DFT results

r2SCAN on r2SCAN+rVV10 geometries run on uncovered (110) face of molybdenum, surface Mo atom (bonded to 10 Mo, and to O and Cu of the adsorbate; 0.1 Å above the adsorbate-free surface's top heavy atom) beside the adsorbed product of the step Cu(acac)2 → Cu(acac)* + acac*, coverage 0.89 × 10¹⁴ cm⁻² (remark: the product may have lower forms) finished: ground-state QTAIM charge of Mo = 0.36 e, final-state Bader charge of Mo, including the core-hole charge = -0.10 e